Calculated properties

Calculations on monoclinic K2Pt(H2O2)(CN)4 [No. 15] with r²SCAN yield a K 3p electron count per atom (filled states) of 6.0, a band center ε_3p − E_VBM of occupied K states of -12.89 eV, a Pt 5d electron count per atom (filled states) of 8.5, a band center ε_5d − E_VBM of occupied Pt states of -3.64 eV, a C 2p electron count per atom (filled states) of 2.5 and a band center ε_2p − E_VBM of occupied C states of -4.59 eV.

With r²SCAN, we obtain for tetragonal As2CeNi2 [No. 129] a Ce 5d electron count per atom (filled states) of 2.4, a Ce 4f electron count per atom (filled states) of 1.2, an occupied Ce 4f band centre relative to E_F of -0.48 eV, a Ni 3d electron count per atom (filled states) of 8.9, an occupied Ni 3d band centre relative to E_F of -2.15 eV and an As 4s electron count per atom (filled states) of 1.6.

With r2SCAN+rVV10, we obtain for monoclinic C17H13NO2 [No. 4] a C 2p electron count per atom (filled states) of 2.8, a band center ε_2p − E_VBM of occupied C states of -4.94 eV, a H 1s electron count per atom (filled states) of 0.7, a band center ε_1s − E_VBM of occupied H states of -5.44 eV, an O 2p electron count per atom (filled states) of 4.4 and a band center ε_2p − E_VBM of occupied O states of -3.83 eV.

With r2SCAN+rVV10, we obtain for rhombohedral Cl6GaScTl2 [No. 148] a Tl 6s electron count per atom (filled states) of 2.0, a band center ε_6s − E_VBM of occupied Tl states of -3.57 eV, a Tl 6p electron count per atom (filled states) of 0.7, a Sc 3d electron count per atom (filled states) of 1.5, a Ga 4s electron count per atom (filled states) of 1.9 and a band center ε_4s − E_VBM of occupied Ga states of -2.44 eV.

With r2SCAN+rVV10, we obtain for CrSn3Se6 [R3] a Cr 3d electron count per atom (filled states) of 4.8, an occupied Cr 3d band centre relative to E_F of -2.51 eV, a Sn 5s electron count per atom (filled states) of 1.6, an occupied Sn 5s band centre relative to E_F of -6.63 eV, a Sn 5p electron count per atom (filled states) of 1.9 and a Se 4p electron count per atom (filled states) of 4.5.

With r²SCAN, we obtain for trigonal Al2Au3CuZr2 [No. 156] a Zr 4d electron count per atom (filled states) of 3.1, an occupied Zr 4d band centre relative to E_F of -2.62 eV, a Cu 3d electron count per atom (filled states) of 9.7, an occupied Cu 3d band centre relative to E_F of -3.50 eV, an Au 5d electron count per atom (filled states) of 9.5 and an occupied Au 5d band centre relative to E_F of -5.82 eV.

With r2SCAN+U, we obtain for PaPuV2O8 [P1] a Pa 6d electron count per atom (filled states) of 1.5, a band center ε_6d − E_VBM of occupied Pa states of -5.33 eV, a Pa 5f electron count per atom (filled states) of 1.4, a band center ε_5f − E_VBM of occupied Pa states of -3.77 eV, a Pu 6d electron count per atom (filled states) of 1.3 and a band center ε_6d − E_VBM of occupied Pu states of -5.10 eV.

With r²SCAN, we obtain for tetragonal BiCa4In [No. 123] a Bi 6p electron count per atom (filled states) of 5.0 and an occupied Bi 6p band centre relative to E_F of -2.49 eV.

With r²SCAN, we obtain for tetragonal N3Zr4 [No. 139] a Zr 4d electron count per atom (filled states) of 2.6, an occupied Zr 4d band centre relative to E_F of -2.98 eV, a N 2p electron count per atom (filled states) of 4.1 and an occupied N 2p band centre relative to E_F of -4.96 eV.

Calculations on monoclinic InNZr3 [No. 12] with r²SCAN yield a N 2p electron count per atom (filled states) of 4.0 and an occupied N 2p band centre relative to E_F of -4.99 eV.

Calculations on triclinic C18H36N8O8S2 [No. 2] with r2SCAN+rVV10 yield a C 2p electron count per atom (filled states) of 2.5, a band center ε_2p − E_VBM of occupied C states of -4.88 eV, a H 1s electron count per atom (filled states) of 0.6, a band center ε_1s − E_VBM of occupied H states of -5.80 eV, an O 2p electron count per atom (filled states) of 4.7 and a band center ε_2p − E_VBM of occupied O states of -3.49 eV.

Calculations on trigonal H6InKRu [No. 149] with r²SCAN yield an In 5p electron count per atom (filled states) of 1.6, a band center ε_5p − E_VBM of occupied In states of -2.92 eV, a H 1s electron count per atom (filled states) of 1.1 and a band center ε_1s − E_VBM of occupied H states of -3.03 eV.

Calculations on CuZnF6 [P-31c] with r²SCAN yield a Cu 3d electron count per atom (filled states) of 8.6, an occupied Cu 3d band centre relative to E_F of -3.95 eV, a Zn 3d electron count per atom (filled states) of 9.8, an occupied Zn 3d band centre relative to E_F of -4.06 eV, a F 2p electron count per atom (filled states) of 5.6 and an occupied F 2p band centre relative to E_F of -2.37 eV.

Calculations on orthorhombic AgAu5Cu6 [No. 65] with r²SCAN yield a Cu 3d electron count per atom (filled states) of 9.8, an occupied Cu 3d band centre relative to E_F of -2.53 eV, an Ag 4d electron count per atom (filled states) of 9.8, an occupied Ag 4d band centre relative to E_F of -5.10 eV, an Au 5d electron count per atom (filled states) of 9.8 and an occupied Au 5d band centre relative to E_F of -4.87 eV.

Calculations on tetragonal Ga3Pt4SbSr2 [No. 115] with r²SCAN yield a Sb 5s electron count per atom (filled states) of 1.6, an occupied Sb 5s band centre relative to E_F of -10.13 eV, a Sb 5p electron count per atom (filled states) of 3.5 and an occupied Sb 5p band centre relative to E_F of -3.95 eV.

Calculations on orthorhombic As2Pt [No. 58] with r²SCAN yield a Pt 5d electron count per atom (filled states) of 8.7, an occupied Pt 5d band centre relative to E_F of -4.51 eV, an As 4s electron count per atom (filled states) of 1.7, an occupied As 4s band centre relative to E_F of -11.53 eV, an As 4p electron count per atom (filled states) of 3.4 and an occupied As 4p band centre relative to E_F of -4.04 eV.